Calculated properties

- TiNi2Pt (P4/mmm, No. 123): r²SCAN-L (remark: doubtful: it includes the strain energy of another functional's geometry) ΔH_f -0.62 eV/atom
- Lu (P63/mmc, No. 194): hybrid DFT (HSE06) minimum optical phonon frequency ω_min at the Γ point (imaginary modes negative) 64.77 1/cm
- Ti2PdAuGa4 (Amm2, No. 38), in the Sc2PdAuGa4 lattice: DFT-PBEsol density of states within about 0.2 eV of the Fermi energy 0.747 states/eV per atom
- MgCdSc3Ag (I4/mmm): TM calculated band gap E_g 0.00 eV
- Ti4Co3IrSb4 (P-43m, No. 215): evGW0@r²SCAN calculated minimum vertical band gap 1.555 eV, median optical excitation energy 3.899 eV
- Ba2CuAg3O4 (C2/m), -1.2% biaxial strain in the (001) plane: CHGNet 0.3.0 (machine-learned potential) strain energy 0.859 meV/atom, mean biaxial stress (tension positive) -0.621 GPa
- Cs2LiYI6 (Fm-3m, No. 225): DFT (r2SCAN) volume 43.2 Å^3/atom
- TiZrCN (P4/mmm, No. 123): DFT-PBEsol Debye temperature derived from elastic moduli 816.1 K
- Sc6RuSe2 (P-62m, No. 189): DFT-PBEsol ΔH_f -0.88 eV/atom
- HfTaS2Se2 (C2/m, No. 12), (100) in-plane biaxial strain of -2.25%, no out-of-plane cell relaxation: r²SCAN+D3(BJ) calculated band gap E_g 0.00 eV
- Cr4Mo3 (C2/m, No. 12), (001) in-plane biaxial strain of +2.25%, no out-of-plane cell relaxation: PET-OMat-S (machine-learned potential) strain energy 21.55 meV/atom, mean biaxial stress (tension positive) 10.89 GPa
- Ca3Fe2O5F2 (I4/mmm, No. 139): MACE-MPA-0 (machine-learned potential) minimum optical phonon frequency ω_min at the Γ point (imaginary modes negative) -102.7 1/cm